First-principles data

hexagonal CuMg3Pt2Y3 (P-62m) by r2SCAN => colour CIELAB (L*) 83, colour CIELAB (a*) -3, colour CIELAB (b*) 7, colour CIELAB (C*) 8
La3Ni2Cu4 (C2/m) by r2SCAN => elastic constant (C44) 10.5 GPa, elastic constant (C55) 19.7 GPa, elastic constant (C66) 11.8 GPa, elastic constant (C15) -4.8 GPa, elastic constant (C25) -18.8 GPa, elastic constant (C35) -5.2 GPa
MnIrZn2 (I4/mmm) by r2SCAN => interband ε2 (3 eV) 14, interband ε2 (5 eV) 7.7
orthorhombic Co5PtSc6 (Cmmm) by r2SCAN => states at the Fermi level per eV per atom of its element (Sc 3d) 0.31, states at the Fermi level per eV per atom of its element (Co 3d) 0.13, states at the Fermi level per eV per atom of its element (Pt 5d) 0.074
monoclinic Co2In5Ti2Zr2 (P2/m) by r2SCAN => quadrupole coupling size (Ti) 17.9 MHz, highest NQR line (Ti) 3.64 MHz, field gradient Vzz (Co) 6.50 ×10²¹ V/m², field gradient's asymmetry (Co) 0.33, quadrupole coupling size (Co) 66.0 MHz, highest NQR line (Co) 14.0 MHz
Li4PuO5 (I4/m) by r2SCAN+U => theoretical least direct gap 1.52 eV, theoretical band gap with spin-orbit coupling 1.35 eV
triclinic C2CuO6Sr (P-1) by r2SCAN+U => electrons per atom (filled shells, Cu 3d) 9.2, band centre from the valence band top (filled shells, Cu 3d) -3.35 eV, electrons per atom (filled shells, C 2p) 1.4, band centre from the valence band top (filled shells, C 2p) -6.28 eV, electrons per atom (filled shells, O 2p) 4.8, band centre from the valence band top (filled shells, O 2p) -3.43 eV
monoclinic C44H32O2P2 (C2) by r2SCAN+rVV10 => volume 10.2 Å³ per atom
orthorhombic AgAu2Sc (Pmmn) by r2SCAN => electrons per atom (filled shells, Sc 3d) 1.9, band centre from the Fermi level (filled shells, Sc 3d) -2.57 eV, electrons per atom (filled shells, Ag 4d) 9.8, band centre from the Fermi level (filled shells, Ag 4d) -4.99 eV, electrons per atom (filled shells, Au 5d) 9.7, band centre from the Fermi level (filled shells, Au 5d) -4.81 eV
CaSb4O4(SO4)2(OH)2·2H2O (C2/c) by r2SCAN+rVV10 => elastic constant (C11) 83.8 GPa, elastic constant (C12) 13.9 GPa, elastic constant (C13) 50.7 GPa, elastic constant (C22) 78.4 GPa, elastic constant (C23) 23.2 GPa, elastic constant (C33) 109 GPa
Cs5Au2OI (Immm) by HSE06 => theoretical band gap 2.00 eV
Zr6WGa2 (P-62m) by r2SCAN => unscreened plasma energy of free electrons 2.86 eV, least unscreened plasma energy over polarisations 2.33 eV, lowest plasmon 16.56 eV, sunlight absorbed by an opaque piece 40 %, daylight through a 10 nm film 24 %, width of hyperbolic range 0.00 eV
monoclinic GeO5SnSr (C2/c) by r2SCAN => nearest neighbours (Ge–O) 1.76 Å, nearest neighbours (Sn–O) 1.96 Å, nearest neighbours (Sr–O) 2.41 Å
monoclinic Al6SiTi2 (C2/m) by r2SCAN => volume 15.5 Å³ per atom
LaScAg2Sn2 (P3m1), 119Sn Mössbauer spectrum by r2SCAN => mean isomer shift against CaSnO3 or SnO2 1.74 mm/s
K2PbPaS4 (P2/m) by r2SCAN+rVV10 => field gradient Vzz (Pb) 5.89 ×10²¹ V/m², field gradient's asymmetry (Pb) 0.08
orthorhombic N6Sr7Ti (Pbcn) by r2SCAN => electrons per atom (filled shells, Ti 3d) 2.6, band centre from the valence band top (filled shells, Ti 3d) -1.74 eV, electrons per atom (filled shells, N 2p) 4.7, band centre from the valence band top (filled shells, N 2p) -0.89 eV
triclinic Cu(NO3)2·6H2O (P-1) by r2SCAN+rVV10 => formation energy -0.87 eV per atom; vs experimental value: formation enthalpy -2110 kJ/mol for Cu(NO3)2(H2O)6 (298.15 K)
TlFeS2 (C2/m) by r2SCAN => band centre from the valence band top (filled shells, S 3p) -2.60 eV
monoclinic CaNa2O4Pu (P2/m) by r2SCAN => volume 14.0 Å³ per atom
monoclinic BrF2GaO6Pb2Se2 (P21) by r2SCAN => theoretical band gap 3.91 eV
monoclinic Br4CsNbS (C2) by r2SCAN+rVV10 => bulk modulus 14 GPa
hexagonal Ga3Mg2Rh (P63/mmc) by r2SCAN => absorption of a small sphere in water (400 to 700 nm) 13 μm²/μm³, absorption of a small sphere in water (700 to 1350 nm) 5.9 μm²/μm³
tetragonal CMnPdY2 (P4/mmm) by r2SCAN => interband ε2 (3 eV) 9.9, interband ε2 (5 eV) 5.7
monoclinic CuMgO7P2 (P21/c) by r2SCAN+U => electrons per atom (filled shells, Cu 3d) 9.2, band centre from the valence band top (filled shells, Cu 3d) -3.09 eV, electrons per atom (filled shells, P 3p) 1.1, band centre from the valence band top (filled shells, P 3p) -5.52 eV, electrons per atom (filled shells, O 2p) 5.1, band centre from the valence band top (filled shells, O 2p) -3.08 eV
ScNiRh (Imma) by r2SCAN => states at the Fermi level per eV per atom of its element (Sc 3d) 0.60, states at the Fermi level per eV per atom of its element (Ni 3d) 1.07, states at the Fermi level per eV per atom of its element (Rh 4d) 0.82
orthorhombic O9S2Zn3 (Cmcm) by r2SCAN => mean Bader charge (Zn) 1.44 e, mean Bader charge (S) 4.12 e, mean Bader charge (O) -1.40 e
monoclinic RbRh5S8 (C2/m) by r2SCAN => bulk modulus 77 GPa
C28H18Eu2N4O16S2 (P-1) by r2SCAN+rVV10 => states at the Fermi level 0.13 per eV per atom
tetragonal CuNi2Zr2 (P4/mbm) by r2SCAN => resistivity times mean free path along worst axis 13.6 ×10⁻¹⁶ Ω m²
monoclinic Bi2GaO6Sc (P21/c) by r2SCAN shifted to the HSE06 gap => onset of direct absorption at 1 per μm 4.08 eV, theoretical onset above band gap 0.16 eV, onset of direct absorption at 10 per μm 4.35 eV, direct absorption at 589 nm 0.00 per μm, efficiency of an ideal solar cell 0.5 μm thick by direct absorption 0.0 %
BaAg3Ga2 (C2/m) by r2SCAN => volume 22.7 Å³ per atom